Computed values

formula; case; theory; remark; ¹¹⁵In nuclear quadrupole coupling constant (C_Q) [MHz]
amorphous In-Zn-O with In:Zn = 5:1; "In atom (bonded to 5 O; 3.85 Å from the defect) at interstitial H (charge -1; as H on metal; nearest metals In at 1.7 Å, In at 1.8 Å, In at 2.7 Å, Zn at 3.4 Å and Zn at 3.6 Å)"; LAK on r2SCAN geometries; "such values missed their lab check, which had only other elements; a learned potential made the glass; usually not the lowest form at this charge"; -180